Computed values

orthorhombic Fe2CoNi5 [Cmmm]
functional: LDA
remark: doubtful: it includes the strain energy of another functional's geometry
energy of mixing ΔE_mix (reference states: Co3Ni5 and Fe3Ni5, both in space group Cmmm): -36.75 meV per atom